Simulation summary

α-Ge, point defect Pᵢ, charge state +1, free-carrier scattering neglected by HSE06 (partly with r²SCAN force constants) + T-matrix and Boltzmann transport (remark: the same calculation in r2SCAN missed its lab check on dopants that give free carriers; rough, as it's largely extrapolated to long waves; from a small supercell, whose images affect the defect strongly) → lattice thermal conductivity at 300 K for a defect concentration of 1 × 10²¹ cm⁻³ 6.74 W m⁻¹ K⁻¹
wurtzite AlN with 8.33% Gd on the cation sublattice, (0001) thin film under -2% biaxial strain, one quasirandom Al₄₄Gd₄N₄₈ supercell by GGA-PBEsol (remark: the same calculation in r2SCAN+rVV10 missed its lab check) → ion-clamped dielectric constant perpendicular to c 4.90, ε∞ parallel to c 5.12
Si(100)-(2×1), with one NH2 and one H on each dimer, and every NH2 on the same side of the row, reaction NH2* + aniline → NHPh* + NH3, 1.18 nm² cell, gas at 10 Pa by transition-state theory on r²SCAN+rVV10 (remark: this method missed its lab check on sticking probabilities; with estimated vibrations) → log10(r_net / s⁻¹) per site at 150 °C, competing reactions neglected -10.7, log10(r_net / s⁻¹) per site at 250 °C, competing reactions neglected -8.9, log10(r_net / s⁻¹) per site at 350 °C, competing reactions neglected -7.7, log10(r_net / s⁻¹) per site at 450 °C, competing reactions neglected -6.8
pair of neutral Zr and In atoms in vacuum, lab energies for Zr on stationary In, classical scattering off the repulsive wall of the lowest electronic state found by scalar-relativistic r²SCAN (remark: not checked against measurements) → Sn at 179 eV 465 eV Å², Sn at 538 eV 865 eV Å², Sn at 1795 eV 1620 eV Å², Sn at 5384 eV 2610 eV Å²